Simulation summary

compound, theory, energy difference ΔE with respect to the starting configuration [eV]
"Si: silicon with 1 B, 1 P and 1 H added, and 1 Si removed, in charge state +1, structure 20c8e2", PBEsol, -0.71